First-principles data

compound, system, theory, remark, stored energy of the relaxed damage [eV]
Si3N4, "recoiling N atom, beta-Si3N4 lattice, 182 atoms, 0 K, site with 3 Si nearest neighbours and on no triad axis, knock-on direction ca. 3° off [11-20], at 60° to an outgoing bond vector, extrapolating to pass 1.4 Å from an N site after 2.5 Å, single run at recoil energy 24.8 eV", r2SCAN, not checked against measurements, 10.14